DFT results

Si dangling bond (backed by three Si) with added NH2 near the interface of nitrided SiO2 on Si(001), 1.4 Å from interface 1 on the Si side
functional: HISS
remark: one site in one model; the site was built around H, so may be tight; a lower structure may be missing; its depth differs with its charge; not checked against measurements
EB vs. free NH₂ radical, positive if bound, constant charge 0: 3.81 eV
binding energy (positive if bound) relative to a free NH₂ radical, Fermi level at the VBM of Si: 3.78 eV
Eb (>0 bound, free NH₂ radical reference) at midgap EF of Si: 3.81 eV
E_bind (gas-phase NH₂ radical reference, >0 = bound), EF = E_CBM of Si: 3.57 eV